Computed values

Calculations on the reaction Hf* + 4 F* + SiH4(g) → Hf vacancy + HfHF3(g) + SiH3F(g) at a top Hf atom (originally bonded to 6 F; already out on the surface, 6.3 Å from its lattice site) on fluorinated (-111)-oriented slab of monoclinic HfO2 with 18.3 × 10¹⁴ fluorine atoms per cm² (in a rebuilt form of the surface, 1.31 nm² cell) with rev-vdW-DF2//r2SCAN+rVV10 (remark: r2SCAN+rVV10 missed its lab check on which materials etch; the surface has many rebuilt forms, and lower ones may exist; the surface is metastable, as it has a lower form) yield a total reaction energy per atom removed of 3.00 eV.
Calculations on the reaction Pb* + 2 F* + SiCl4(g) → Pb vacancy + PbFCl(g) + SiFCl3(g) at a top Pb atom (originally bonded to 7 F) on (111) face of β-PbF2 (1.35 nm² cell) with RPBE//r2SCAN+rVV10 (remark: r2SCAN+rVV10 missed its lab check on which materials etch; may include a rearrangement of the surface; the vacancy's form may be peculiar to r2SCAN+rVV10) yield a total reaction energy per atom removed of 2.11 eV.
Calculations on the reaction Al* + 3 F* + N2H4(g) → Al vacancy + AlF3(N2H4)(g) at a top Al atom (originally bonded to 3 F and 3 O) on F-terminated α-Al2O3(0001) (10.2 F/nm²) (in a rebuilt form of the surface, 1.37 nm² cell) with r2SCAN+rVV10 (remark: not checked against measurements; the surface has many rebuilt forms, and lower ones may exist) yield a total reaction energy per atom removed of 2.88 eV.
Calculations on the reaction Sc* + 3 F* + 2 PEt3(g) → Sc vacancy + ScF3(PEt3)2(g) at a top Sc atom (originally bonded to 5 F) on ScF3(100) (5-fold-coordinated site) (1.62 nm² cell) with r2SCAN+rVV10 (remark: not checked against measurements; includes a rearrangement of the surface; the vacancy's form may be peculiar to r2SCAN+rVV10) yield a total reaction energy per atom removed of 3.01 eV.
With rev-vdW-DF2//r2SCAN+rVV10, we obtain for the etch reaction InF3(s) + 2 CH3SH(g) → InF(SCH3)2(g) + 2 HF(g) of InF3(s) (space group R-3c) (remark: only r2SCAN+rVV10 has a lab check's verdict) a total reaction energy per atom removed of 2.06 eV.
Calculations on the reaction Sn* + 4 F* + 3 Si(CH3)3(OCH3)(g) → Sn vacancy + SnF(OCH3)3(g) + 3 SiF(CH3)3(g) at a top Sn atom (originally bonded to 6 F) on SnF4 (001) (1.65 nm² cell) with HSE06-D3(BJ)//r2SCAN+rVV10 (remark: r2SCAN+rVV10 missed its lab check on which materials etch) yield a total reaction energy per atom removed of 3.28 eV.
Calculations on the reaction Ga* + 3 F* + 2 SiBr4(g) → GaFBr2(g) + 2 SiFBr3(g) at the added Ga atom (originally bonded to 6 F) on (01-12) surface of GaF3 with one extra GaF3 unit (2.01 nm² cell) with HSE06-D3(BJ)//r2SCAN+rVV10 (remark: r2SCAN+rVV10 missed its lab check on which materials etch) yield a total reaction energy per atom removed of 0.45 eV.
Calculations on the reaction Zn* + 2 F* + Htfac(g) → Zn vacancy + ZnF(tfac)(g) + HF(g) (tfac = trifluoroacetylacetonate) at a top Zn atom (originally bonded to 5 F) on ZnF2(110) (1.65 nm² cell) with RPBE//r2SCAN+rVV10 (remark: r2SCAN+rVV10 missed its lab check on which materials etch) yield a total reaction energy per atom removed of 1.61 eV.